First-principles data

Compound & Space group & System & Functional & Remark & Result & measured \\
\hline
Ga4Se3S & P3m1 & neutral Se vacancy (site 3 of 3), 32-atom cell & HSE06@PBE & - & calculated largest eigenvalue gap in the neighborhood of the Fermi level 0.776 eV; calculated gap between the highest occupied and lowest unoccupied levels 0.776 eV & - \\
cubic CdZnGa4O8 & F-43m & neutral cadmium on the gallium site, 28-atom cell & DFT-LDA & doubtful: the moment doesn't fit the electron count, so bands are partly filled on this k-mesh & calculated largest eigenvalue gap in the neighborhood of the Fermi level 1.414 eV; calculated gap between the highest occupied and lowest unoccupied levels 0.000 eV & - \\
trigonal HfZrS2Se2 & P3m1 & under +1% of biaxial strain in the (0001) plane & PBE+D3(BJ) & - & calculated largest eigenvalue gap in the neighborhood of the Fermi level 0.541 eV; calculated gap between the highest occupied and lowest unoccupied levels 0.541 eV & - \\
SnGeSi2O8 & Cmm2 & - & HSE06@PBE & - & calculated largest eigenvalue gap in the neighborhood of the Fermi level 4.361 eV; calculated gap between the highest occupied and lowest unoccupied levels 4.361 eV & - \\
wurtzite AlAs & P63mc & Ge substituting for Al, 1 in 24 & DFT (PBEsol) & - & calculated largest eigenvalue gap in the neighborhood of the Fermi level 1.008 eV; calculated gap between the highest occupied and lowest unoccupied levels 0.000 eV & undoped AlAs (F-43m): band gap = 2.2 eV (298 K) \\
β-germanium nitride & - & carbon substitutional on nitrogen (site 1 of 2), 1 in 24 & r2SCAN meta-GGA & doubtful & calculated largest eigenvalue gap in the neighborhood of the Fermi level 1.713 eV & - \\
cubic BaSrTiSnO6 & F-43m & lanthanum substitutional on barium, 1 in 4 & r2SCANh & - & calculated largest eigenvalue gap in the neighborhood of the Fermi level 4.276 eV; calculated gap between the highest occupied and lowest unoccupied levels 0.000 eV; total spin magnetic moment of the cell 1 μB; max. atomic spin moment ms 0.196 μB & - \\
tetragonal Ge2SiN4 & I-42d & - & HSE06@PBE & - & calculated largest eigenvalue gap in the neighborhood of the Fermi level 4.141 eV; calculated gap between the highest occupied and lowest unoccupied levels 4.141 eV & - \\
tetragonal BST50 & I4mm & - & TPSS & - & calculated largest eigenvalue gap in the neighborhood of the Fermi level 1.913 eV; calculated gap between the highest occupied and lowest unoccupied levels 1.913 eV & Ba0.5Sr0.5TiO3 (alloy, Pm-3m): optical gap = 3.96 eV (film) \\
orthorhombic TaVO5 & Pmm2 & - & LDA+U & - & calculated largest eigenvalue gap in the neighborhood of the Fermi level 1.018 eV; calculated gap between the highest occupied and lowest unoccupied levels 1.018 eV & - \\
ScAl2N3 & P-3m1 & - & r2SCAN0 & - & calculated largest eigenvalue gap in the neighborhood of the Fermi level 4.195 eV; calculated gap between the highest occupied and lowest unoccupied levels 4.195 eV & - \\
SnZnSSe & R3m & neutral Se vacancy, 28-atom cell & HSE06@PBE & - & calculated largest eigenvalue gap in the neighborhood of the Fermi level 0.777 eV; calculated gap between the highest occupied and lowest unoccupied levels 0.777 eV & - \\
4H-SiC & P63mc & - & DFT (PBE) & - & calculated largest eigenvalue gap in the neighborhood of the Fermi level 2.471 eV; calculated gap between the highest occupied and lowest unoccupied levels 2.471 eV & band gap = 3.2 eV (4H, 300 K) \\
ZrSnS3Se & P3m1 & neutral S vacancy (site 2 of 3), 24-atom cell & B3LYP & - & calculated largest eigenvalue gap in the neighborhood of the Fermi level 1.645 eV; calculated gap between the highest occupied and lowest unoccupied levels 1.645 eV & - \\
tetragonal Cu2GaAlS4 & I-4 & under +2.25% of biaxial strain in the (001) plane & PBE+D3(BJ) & - & calculated largest eigenvalue gap in the neighborhood of the Fermi level 0.961 eV; calculated gap between the highest occupied and lowest unoccupied levels 0.961 eV & - \\
monoclinic Cd3SSe2 & Cm & arsenic substitutional on sulfur (site 1 of 2), 1 in 6 & PBEsol0 & doubtful & calculated largest eigenvalue gap in the neighborhood of the Fermi level 1.212 eV; calculated gap between the highest occupied and lowest unoccupied levels 1.212 eV & - \\